Computed values

compound	symmetry	case	functional	remark	density of states within about 0.4 eV of the Fermi level [states/eV per atom]
tetragonal Ba$_{2}$Bi	No. 139	point defect Pb$_{Bi}$, 1 in 10	DFT-r2SCAN	doubtful: the average over energy may be far from the value at the Fermi level itself, and can even change the other way	0.451